With rev-vdW-DF2, we obtain for CH3 adsorbed on Co/Si-terminated CoSi(100) precovered with 0.6 iPr-dad per nm² (1.56 nm² cell, iPr-dad: 1,4-diisopropyl-1,4-diazabutadiene) a smallest bond length between C of the adsorbate and Si of the surface of 1.93 Å, a smallest bond length between C of the adsorbate and Co of the surface of 2.36 Å, a smallest bond length between H of the adsorbate and Co of the surface of 1.83 Å and a d_max(C-H) within the adsorbate of 1.16 Å.
Calculations on gaseous RuH(hfac)(CO) (name: carbonyl(hexafluoroacetylacetonato)hydridoruthenium) with ωB97M-V//ωB97X-D3(BJ) (remark: not checked against measurements) yield an electron affinity (adiabatic) of 2.37 eV.
With LAK on r2SCAN geometries, we obtain for an O atom (bonded to 3 Ga; 3.54 Å from the defect) at an O vacancy (charge +2; the missing O was bonded to 4 Ga; nearest metals Ga at 2.2 Å, Ga at 2.3 Å, Ga at 3.1 Å, Ga at 3.1 Å and Ga at 3.1 Å) in indium gallium oxide (amorphous, 1 In per 5 Ga) (remark: such values missed their lab check; a learned potential made the glass; includes a lasting rearrangement of the glass) a NQCC C_Q for ¹⁷O of 3.07 MHz.
With DD-RSH-CAM, we obtain for Si on Zn's site in Zn4SeS3 [P-43m] (an ordered alloy) (remark: a charge may not be stable) a lowest stable charge state of -1 e.
With B3LYP-D4/C-PCM, we obtain for the INT3 species formed when aqueous HF2⁻ cleaves the Si-N bond of the silicon nitride cluster model Si(NHSiH3)2(OH)-NHSiH3 (3 further explicit waters, etchant at 1 mol/L, associative path; at this point: adduct) a Si–N distance to the leaving group of 1.998 Å, a length of the new Si-F bond of 1.736 Å and a ∠(new ligand–central atom–leaving group) of 176 deg.
With hybrid DFT (HSE06), we obtain for interstitial Si near the interface of Si4O5N2 on Si(001) (1.6 Å into the Si from interface 1, bonded to 1 N + 1 O + 1 Si at charge +2, bonded to 2 Si at charge -1) (remark: one site in one model; its depth differs with its charge; this method missed its lab check) an isotropic part of the 29Si hyperfine tensor at the atom with the largest spin, charge state -1 of 3.4 MHz.
Calculations on an In atom (with a share of the trapped electrons; neighbours O at 2.11, 2.16, 2.34 and 2.53 Å; nearest metal In at 3.01 Å; 1.76 Å from the defect) at an O vacancy (charge 0; the missing O was bonded to 3 In; nearest metals In at 1.8 Å, In at 1.9 Å, In at 2.4 Å, Zn at 3.0 Å and In at 3.8 Å) in indium zinc oxide (amorphous, 5 In per 1 Zn) with r2SCAN ΔSCF (remark: not checked against measurements; a learned potential made the glass) yield an In 3d core-level binding energy shift relative to the In average in the defect-free film of -0.36 eV.
Calculations on the gas-phase dissociative electron attachment e⁻ + AcOnBu → CH3CH2CH2CHOC(O)CH3 + H⁻ (parent molecule: butyl acetate) with CCSD(T)//ωB97X-D3(BJ) (remark: not checked against measurements) yield a thermodynamic threshold energy at 0 K of 3.45 eV.